According to r²SCAN, TiB2 (space group P6/mmm) (AlB2-type structure, in shear on (10-10) along [-12-10], other stresses relaxed) has an interatomic distance of the B-B neighbours stretched most by the load at 31.5% strain in shear of 2.221 Å.